First-principles data

With PBEsol on HSE06 geometries, we obtain for a C vacancy neighboring a vanadium-on-Si substitution in 4H-silicon carbide (space group #186) (4H polytype, charge -2, spin 1/2, on the hexagonal site of C and the quasi-cubic site of Si, about Cs symmetry, nucleus: Si with 4 C at 1.85 to 1.90 Å, 2.99 Å from the atom with the most spin, mean of 2 alike) (remark: the isotropic part lacks core polarization) an isotropic ²⁹Si hyperfine parameter A_iso of -27.7 MHz and a b(²⁹Si) (A∥ = a + 2b) of -0.78 MHz.

With HSE, we obtain for the In–Au complex (InSi–AuSi) in c-silicon (charge 0, spin 1, about C3v symmetry, nucleus: Si with 3 Si at 2.33 to 2.35 Å and 1 In at 2.54 Å, 4.26 Å from the atom with the most spin, mean of 3 alike) (remark: the ground state is unsure; the isotropic part lacks core polarization) an isotropic ²⁹Si hyperfine parameter A_iso of -6.07 MHz and a b(²⁹Si) (A∥ = a + 2b) of -2.76 MHz.

Calculations on Tc on Si's site in beta-Si3N4 (space group P63/m) (charge +1, spin 1, about Cs symmetry, nucleus: Si with 4 N at 1.72 to 1.73 Å, 3.0 Å from the atom with the most spin, mean of 2 alike) with HSE (remark: the isotropic part lacks core polarization) yield an isotropic ²⁹Si hyperfine parameter A_iso of -7.53 MHz and a b(²⁹Si) (A∥ = a + 2b) of -1.10 MHz.